First-principles data

indium niobate (InNbO4) (P2/c, no. 13), +0.5% uniaxial strain along [010]
functional: r2SCAN
remark: doubtful
hole conductivity effective mass (directional harmonic mean): 1.991 m_e

Bi2SbGaS6 (R3m, no. 160), at 1.5 GPa
functional: r2SCAN+D4
hole conductivity effective mass (directional harmonic mean): 0.564 m_e

Ba5BiAsO2 (Cm), on the lattice of Ba5BiSbO2
functional: HSE06
remark: doubtful
hole conductivity effective mass (directional harmonic mean): 1.487 m_e

C6H21GaN3P (Cc)
functional: LDA
remark: doubtful
hole conductivity effective mass (directional harmonic mean): 4.721 m_e

Rb2TeCl4Br2 (I4/mmm, no. 139)
functional: optB88-vdW
hole conductivity effective mass (directional harmonic mean): 1.337 m_e

C6H10Br2N2Pt (P21/c), at 4 GPa
functional: optB88-vdW
remark: doubtful
hole conductivity effective mass (directional harmonic mean): 1.996 m_e

CaPbY4O8 (F-43m, no. 216)
functional: LDA
hole conductivity effective mass (directional harmonic mean): 2.014 m_e

W3MoSe6Te2 (Pmm2), +6.75% shear strain between [010] and [001]
functional: rev-vdW-DF2
remark: doubtful
hole conductivity effective mass (directional harmonic mean): 1.110 m_e